MACE-MPA-0 (machine-learned potential) run on InAl2As2Sb (Pm) finished: bulk modulus = 57 GPa
vdW-DF-C09 run on ordered MgS0.2Se0.8 (I4/mmm) finished: formation energy = -1.44 eV per atom
BLYP run on RbLiSnCl6 (P312), at 1 GPa finished: mean electronic relative permittivity = 2.740, long-wavelength refractive index (mean over directions) = 1.655, birefringence (extraordinary less ordinary index) = -0.077
PBEsol run on Zr2AuGa (I4/mmm) (remark: without LO-TO splitting) finished: highest zone-center phonon = 219 cm⁻¹
r2SCAN run on CdCN2 (R-3m), +2.4% shear strain between [11-20] and [1-100] (remark: without LO-TO splitting) finished: highest zone-center phonon = 2043 cm⁻¹
HSE06 run on cubic perovskite BaSiO3 (Pm-3m) (remark: without LO-TO splitting) finished: highest zone-center phonon = 543 cm⁻¹
N12 run on ordered CuGaS0.5Te1.5 (C2), +2% biaxial strain in the (001) plane finished: volume = 25.1 Å³ per atom
PBEsol run on MgWRh2 (P4/mmm) finished: resistivity times mean free path, ρλ (mean over directions) = 7.618 10⁻¹⁶ Ω m², resistivity times mean free path, ρλ (in the basal plane) = 8.007 10⁻¹⁶ Ω m², resistivity times mean free path, ρλ (along c) = 6.944 10⁻¹⁶ Ω m², Poisson's ratio (Hill average) = 0.264, longitudinal speed of sound in a polycrystal = 5.180 km/s, transverse speed of sound in a polycrystal = 2.935 km/s
PBEsol run on SrGa4O7 (C2/c) finished: lowest optical phonon at the zone centre (negative if imaginary) = 71.17 cm⁻¹, mean electronic relative permittivity = 3.382, long-wavelength refractive index (mean over directions) = 1.839
PBEsol run on Mg2OS (Cm) (remark: without LO-TO splitting) finished: highest zone-center phonon = 540 cm⁻¹
PET-OMAD-S (machine-learned potential) run on Hf5TiS6 (P-62m), +1% biaxial strain in the (0001) plane finished: energy relative to the unstrained cell = 2.853 meV/atom, mean in-plane stress, positive in tension = 2.668 GPa
HSE06 run on Rb4HCl3 (Cmmm) finished: calculated band gap = 4.69 eV